[r2SCAN shifted to the HSE06 gap] BaY2GeN4 (space group Cmcm): long-wavelength index of refraction = 2.47, electronic part of the relative permittivity (ε_el) = 6.09, n at 589 nm = 2.63, optical birefringence (λ → ∞) = 0.068, double refraction for 589 nm light = 0.111, direct absorption onset at α = 1 μm⁻¹ = 2.30 eV
[r2SCAN+rVV10 shifted to the HSE06 gap] Tl2SeS2 (space group Cmc21): long-wavelength index of refraction = 3.00, electronic part of the relative permittivity (ε_el) = 9.02, n at 589 nm = 3.49, optical birefringence (λ → ∞) = 0.304, double refraction for 589 nm light = 0.551, direct absorption onset at α = 1 μm⁻¹ = 1.48 eV
[r2SCAN+rVV10 shifted to the HSE06 gap] Tl6SeI4 (thallium selenoiodide) (space group P4/mnc): long-wavelength index of refraction = 2.69, electronic part of the relative permittivity (ε_el) = 7.23, n at 589 nm = 3.06, optical birefringence (λ → ∞) = 0.107, double refraction for 589 nm light = 0.296, direct absorption onset at α = 1 μm⁻¹ = 2.00 eV
[r2SCAN+rVV10 shifted to the HSE06 gap] EuAl2Se2S2 (space group Cccm): long-wavelength index of refraction = 2.12, electronic part of the relative permittivity (ε_el) = 4.51, n at 589 nm = 2.18, optical birefringence (λ → ∞) = 0.071, double refraction for 589 nm light = 0.073, Abbe number V_d = 25
[r2SCAN shifted to the HSE06 gap] RbRh(SeO4)2 (space group R-3): long-wavelength index of refraction = 1.85, electronic part of the relative permittivity (ε_el) = 3.44, n at 589 nm = 1.90, optical birefringence (λ → ∞) = 0.033, double refraction for 589 nm light = 0.042, Abbe number V_d = 27
[r2SCAN shifted to the HSE06 gap] GaAs3O9 (space group Cc): long-wavelength index of refraction = 1.75, electronic part of the relative permittivity (ε_el) = 3.06, n at 589 nm = 1.77, optical birefringence (λ → ∞) = 0.033, double refraction for 589 nm light = 0.034, Abbe number V_d = 42
[r2SCAN+rVV10 shifted to the HSE06 gap] Sr2Ag2USe5 (space group C2/m): long-wavelength index of refraction = 2.54, electronic part of the relative permittivity (ε_el) = 6.43, n at 589 nm = 2.95, optical birefringence (λ → ∞) = 0.088, double refraction for 589 nm light = 0.536, direct absorption onset at α = 1 μm⁻¹ = 2.09 eV
[r2SCAN shifted to the HSE06 gap] Ga2SbS4 (space group P4/nnc): long-wavelength index of refraction = 2.62, electronic part of the relative permittivity (ε_el) = 6.87, n at 589 nm = 2.84, optical birefringence (λ → ∞) = 0.121, double refraction for 589 nm light = 0.167, Abbe number V_d = 9.0